Computed values

- Ga2AsSb (strain: −2%): golden rule with model ε(q) on k·p from HSE with spin-orbit coupling, exact exchange interpolated by composition log10 of the direct eeh Auger coefficient -32.38 cm⁶/s
- MnNO7Sr [R3m]: HSE06 theoretical band-gap energy 3.22 eV
- AlB3BeO7 [P-43m]: r2SCAN mass per unit volume 3.10 g/cm³, energy of cohesion 6.66 eV per atom
- CsNb3Bi2Sb3 (cesium niobium bismuth antimonide) [P63/mmc]: r²SCAN+rVV10 cell volume per atom 29.9 Å³/atom